First-principles data

Crystal	Case	Functional	Remark	Result
bare anatase TiO2(101)	Cl atom (bonded to Ta; 4.2 Å above the adsorbate-free surface's top heavy atom) of intact adsorbed TaCl5, coverage 0.86 per nm²	HSE06 ΔSCF on r2SCAN+rVV10 geometries	not checked against measurements	Cl 2p3/2 core-level shift vs. the mean of the 5 Cl atoms bonded to Ta in gas-phase TaCl₅ -2.08 eV
hydroxylated monoclinic ZrO₂(1̄11) surface (4.5 bridging OH/nm²)	Cl atom (bonded to Ti; one of 2 alike) of intact adsorbed TiCl4, adsorbed at a surface density of 0.75 × 10¹⁴ per cm²	PBEsol ΔSCF on r2SCAN+rVV10 geometries	not checked against measurements; a bond of the surface opens	Cl 2p3/2 core-electron binding energy shift (ΔCEBE) relative to Cl bound to Ti in an isolated TiCl₄ molecule -3.13 eV
bare bixbyite In2O3(111)	Cl atom (in Cl3Zr; bonded to Zr) of reacted ZrCl4 (split into Cl3Zr (on In and O) and Cl (on In)), coverage 0.56 per nm²	PBEsol ΔSCF on r2SCAN+rVV10 geometries	not checked against measurements; other products may be lower	Cl 2p3/2 core-electron binding energy shift (ΔCEBE) relative to Cl bound to Zr in an isolated ZrCl₄ molecule -2.32 eV
clean Si₀.₅Ge₀.₅(100)-p(2×2) with buckled dimers	Cl atom (bonded to Al; one of 2 alike) of intact adsorbed AlCl3, adsorbed at a surface density of 0.82 × 10¹⁴ per cm²	r2SCAN ΔSCF on r2SCAN+rVV10 geometries	not checked against measurements; one random arrangement of the alloy	Cl 2p3/2 core-electron binding energy shift (ΔCEBE) relative to Cl bound to Al in an isolated AlCl₃ molecule -2.52 eV; initial-state contribution to the Cl 2p3/2 core-level shift relative to Cl bonded to Al in gas-phase AlCl₃ -0.91 eV; final-state contribution to the Cl 2p3/2 core-level shift relative to Cl bonded to Al in gas-phase AlCl₃ -1.61 eV
F-terminated amorphous HfO₂ (6.7 F nm⁻²)	Cl atom (bonded to Al, and to Hf of the surface) of intact adsorbed AlMe2Cl, adsorbed at a surface density of 0.84 × 10¹⁴ per cm²	PBEsol ΔSCF on r2SCAN+rVV10 geometries	not checked against measurements; one small patch, and a learned potential made the glass; the surface is metastable, as it has a lower form	Cl 2p3/2 core-electron binding-energy shift relative to molecular dimethylaluminium chloride in the gas phase, Cl bound to Al -0.71 eV
amorphous Al2O3 with 7.2 F per nm²	Cl atom (bonded to Si, and to Al of the surface) of intact adsorbed SiHCl3, coverage 0.90 per nm²	PBEsol ΔSCF on r2SCAN+rVV10 geometries	not checked against measurements; one small patch, and a learned potential made the glass; the surface is metastable, as it has a lower form; at best metastable, as a reacted form is lower	Cl 2p3/2 core-electron binding energy shift (ΔCEBE) relative to Cl bound to Si in an isolated SiHCl₃ molecule 0.34 eV
hydroxylated (0001) surface of wurtzite ZnO with 5.6 bridging OH groups per nm²	Cl atom (bonded to Hf) of intact adsorbed HfCl4, adsorbed at a surface density of 0.92 × 10¹⁴ per cm²	PBEsol ΔSCF on r2SCAN+rVV10 geometries	not checked against measurements; the slab has an unscreened polarization field; a bond of the surface opens	Cl 2p3/2 core-electron binding energy shift (ΔCEBE) relative to Cl bound to Hf in an isolated HfCl₄ molecule -3.58 eV
Ge(100)-(2×1), with one OH and one H on each dimer, and every OH on the same side of the row	Cl atom (in ClH2Si; bonded to Si; accepting an H bond from O) of the adsorbed product of the step O-H* + SiH2Cl2 → O-SiH2Cl* + HCl, coverage 0.78 per nm²	HSE06 ΔSCF on r2SCAN+rVV10 geometries	not checked against measurements; the product may have lower forms	Cl 2p3/2 core-electron binding energy shift (ΔCEBE) relative to Cl bound to Si in an isolated SiH₂Cl₂ molecule -1.86 eV
pristine Ir(111)	Cl atom (in Cl4Ta; bonded to Ta, and to Ir of the surface; one of 3 alike) of the adsorbed product of the step TaCl5 → TaCl4* + Cl*, adsorbed at a surface density of 0.98 × 10¹⁴ per cm²	RPBE ΔSCF on r2SCAN+rVV10 geometries	not checked against measurements; the product may have lower forms	ΔE_B(Cl 2p3/2) + Φ(adsorbate-free surface), relative to the average over 5 Cl bonded to Ta in gaseous TaCl₅ -1.79 eV
partially F-terminated AlN(0001) (three F to every four top Al atoms)	Cl atom (bonded to Al of the surface) of reacted SiH2Cl2 (split into ClH2Si (on Al and F) and Cl (on Al)), adsorbed at a surface density of 1.00 × 10¹⁴ per cm²	HSE06 ΔSCF on r2SCAN+rVV10 geometries	not checked against measurements; the slab has an unscreened polarization field; other products may be lower	Cl 2p3/2 core-electron binding energy shift (ΔCEBE) relative to Cl bound to Si in an isolated SiH₂Cl₂ molecule -2.12 eV
pristine Pt(111)	Cl atom (in AlCl2; bonded to Al, and to Pt of the surface) of the adsorbed product of the step AlCl3 → AlCl2* + Cl*, adsorbed at a surface density of 0.94 × 10¹⁴ per cm²	PBEsol ΔSCF on r2SCAN+rVV10 geometries	not checked against measurements; the program warned about the relaxation's electronic state; the product may have lower forms	BE(Cl 2p3/2) + Φ(adsorbate-free surface) − BE(Cl 2p3/2, Cl bonded to Al in AlCl₃ gas) -2.45 eV
bare (101̄0) β-Si₃N₄	Cl atom (in Cl2Zr; bonded to Zr, and to Si of the surface) of reacted ZrCl4 (split into Cl2Zr (on N and Si) and 2 × Cl (on Si)), adsorbed at a surface density of 0.76 × 10¹⁴ per cm²	HSE06 ΔSCF on r2SCAN+rVV10 geometries	not checked against measurements; other products may be lower	Cl 2p3/2 core-electron binding energy shift (ΔCEBE) relative to Cl bound to Zr in an isolated ZrCl₄ molecule 0.60 eV